DFT results

We ran HSE06 on r²SCAN+rVV10 geometries on layered hexagonal (held flat) ZnS with Cd on 8.33% of the cation sites (stress-free, one quasi-random Zn44Cd4S48 cell) (remark: not checked against measurements) and found that its energy relative to the wurtzite phase is 323.2 meV per formula unit.

When rock salt Al0.75Sc0.25N with As on 2.08% of the anion sites (zero external stress, random alloy modelled by one Al36Sc12N47As SQS) is calculated with r²SCAN+rVV10 (remark: this method missed its lab check), the energy relative to the wurtzite phase is 226.1 meV per formula unit.